Simulation summary

| crystal | case | method | remark | result |
|---|---|---|---|---|
| crystalline SiO2 in the α-cristobalite form, (101) face, with 4.9 F atoms/nm² | ligand transfer F* + Hacac → acac* + HF, which hands acac to a top Si atom (originally bonded to 3 O and 1 F), lateral cell area of 1.63 nm² | ωB97M-V//r2SCAN+rVV10 with a CCSD(T) cluster correction | r2SCAN+rVV10 missed its lab check on barriers | activation energy from the adsorbed state 1.38 eV; transition state energy with respect to the separated reactants 0.81 eV; reverse activation energy from the adsorbed products 0.55 eV |
| Si0.5Ge0.5(100)-(2×1), with one Cl on each dimer atom | reaction Cl* + Si2H6 → SiH3* + SiH3Cl, 1.22 nm² cell | optB88-vdW//r2SCAN+rVV10 | r2SCAN+rVV10 missed its lab check on barriers; a lower, reacted state exists; one random arrangement of the alloy | activation barrier from the adsorbed state 1.70 eV |
| Si(100)-(2×1) surface with every surface dimer terminated by one H per atom | etch step (*Si)2(*SiH)SiCl + Cl2(g) → (*Si)2SiCl2 + *SiHCl (Cl2 breaking the Si-Si dimer bond), lateral cell area of 1.18 nm² | RPBE//r2SCAN+rVV10 | r2SCAN+rVV10 missed its lab check on barriers; a lower path may exist | activation energy from the adsorbed state 0.52 eV; transition state energy with respect to the separated reactants 0.64 eV; reverse barrier 2.90 eV; maximum energy climb along the reaction path, from any state to a later one 0.64 eV |
| amorphous Al2O3 with 7.2 OH per nm², carrying the product of O-H* + Ru(tmm)(CO)3 → O-Ru(CO)3(tmm·H)* | reaction Ru(CO)3(tmm·H)* + H2 → RuH(CO)3* + tmm·H2, 1.11 nm² cell | HSE06-D3(BJ)//r2SCAN+rVV10 | not checked against measurements; one patch of a glass that a learned potential made; the precursor's own reaction is doubtful; the slab has a lower form | activation barrier from the adsorbed state 1.39 eV; ETS relative to the separated reactants 1.25 eV; energy of the adsorbed products relative to the separated reactants -0.60 eV; ΔE_rxn (separated reactants → separated products) 0.93 eV; ΔE_rxn (separated reactants → separated products, surface annealed) -0.72 eV; gaseous product desorption energy 1.53 eV |
| amorphous Si3N4 film surface with NH2 and NH site densities of 4.3 and 4.3 nm⁻², respectively | reaction NH2* + FC6H4NH2 → C6H5FN* + NH3, lateral cell area: 1.16 nm² | HSE06-D3(BJ)//r2SCAN+rVV10 | r2SCAN+rVV10 missed its lab check on barriers; its edge-sharing tetrahedra may be unusually reactive; one patch of a glass that a learned potential made; the adsorbed and transition states count from slightly different forms of the surface; the slab has a lower form | activation barrier from the adsorbed state 1.82 eV |